DFT results

tungstenite (tungsten disulfide) [P6₃/mmc, #194], P_W | HSE06 hybrid DFT (remark: further charges may be stable) | transition level above valence band (0/-1) 0.28 eV | transition level below conduction band (0/-1) 1.27 eV
KPtO₂ [Cmcm, #63] | r2SCAN shifted to the HSE06 gap | refractive index at 589 nm 1.76